Calculated properties

Crystal, Space group, Functional, Lowest zone-center optical phonon frequency (negative if imaginary) [cm^-1]
Au3NiSn4, Pmma, MACE-MPA-0 (machine-learned potential), 20.19